Ta2Sc7N7 (I4/mmm) | r²SCAN | formation energy per atom -1.8 eV atom⁻¹
HfI2Cl2 (Cmmm) | r2SCAN+rVV10 | formation energy per atom -1.5 eV atom⁻¹